Simulation summary

1. MnAlF5 [No. 63]: r2SCAN+U and HSE06 low-frequency dielectric constant 7.3
2. Hg2BeTe3 [Cmc21]: r2SCAN and r2SCAN+rVV10 low-frequency dielectric constant 15.9
3. Cu2As4S3Cl2 [No. 11]: r2SCAN and r2SCAN+rVV10 low-frequency dielectric constant 8.9
4. TiSn7O16 [No. 71]: r²SCAN low-frequency dielectric constant 15.7
5. Be3Mn4Ge3O12S [No. 218]: r2SCAN+U and HSE06 low-frequency dielectric constant 6.8
6. hafnium dioxide (HfO2) [No. 60]: r²SCAN low-frequency dielectric constant 21.6 [lab value: HfO2 (phase not stated): static permittivity = 25 (298 K)]
7. Mg2ZnMoN4 [I-42m]: r²SCAN low-frequency dielectric constant 11.6
8. YBi(PO4)2 [No. 119]: r²SCAN low-frequency dielectric constant 14.4
9. ordered In0.5Ga1.5O3 [No. 8]: r²SCAN low-frequency dielectric constant 13.9
10. ScRuSbO6 [No. 102]: r2SCAN and HSE06 low-frequency dielectric constant 17.8
11. SrY2PdO5 [No. 127]: r²SCAN (remark: has imaginary modes) low-frequency dielectric constant 47.6
12. Hg2ZnS3 [No. 156]: r²SCAN low-frequency dielectric constant 16.7